First-principles data

| Formula | Symmetry | System | Functional | Result |
|---|---|---|---|---|
| B2 CoSi | - | - | r²SCAN | volume 10.6 Å³ per atom |
| Y2Pt4InGa | P-3m1 | - | r²SCAN | mean density of states in a window of roughly ±0.2 eV centred on EF 0.501 states/eV per atom |
| orthorhombic Mo₆W₅Ru | Immm, #71 | - | PBEsol | volume 15.4 Å³ per atom |
| monoclinic C₃H₉ISn | P2₁/m, #11 | - | DD-r²SCANH | calculated band gap 6.64 eV |
| tetragonal Be₈CoIrAl₂ | P4̄m2, #115 | at 3 GPa | r²SCAN | absorption edge at α = 10 μm⁻¹ 1.098 eV; R(589 nm) 47.81 %; optical constant n at 589 nm 4.757; k (589 nm) 1.822; optical constant n at 193 nm 2.091; k (193 nm) 2.590 |
| monoclinic Sn₂PtS₄Se₂ | C2/m, #12 | - | r²SCAN+rVV10 | calculated band gap 0.73 eV |
| Ni2PtAl3 | P3m1 | +1% biaxial strain in the (10-10) plane | PBEsol | volume 13.5 Å³ per atom |
| orthorhombic Al₄CO₄ | Cmc2₁, #36 | +1% biaxial strain in the (001) plane | LAK | CBM effective mass 0.39 m0 |
| rhombohedral ScCr₂AlO₆ | R3, #146 | +0.8% uniaxial strain along [0001] | PBEsol+SOC | largest on-site spin moment 2.801 μ_B; magnitude of the largest atomic orbital magnetic moment 0.029 μ_B |
| trigonal NbSn₃SSe₇ | P3m1, #156 | - | SCAN+rVV10 | mean density of states in a window of roughly ±0.4 eV centred on EF 0.211 states/eV per atom |
| orthorhombic ordered Ta₀.₅Nb₀.₅ | Pmm2, #25 | - | r²SCAN | mass density 12.61 g/cc; mean NN distance 2.858 Å; unit cell dimension a 4.664 Å; length of lattice vector b 4.671 Å; cell length c 6.619 Å |
| Mn2Co3Ge | P-3m1 | - | PBEsol+SOC | mean density of states in a window of roughly ±0.2 eV centred on EF 0.362 states/eV per atom; largest on-site spin moment 2.936 μ_B; magnitude of the largest atomic orbital magnetic moment 0.032 μ_B |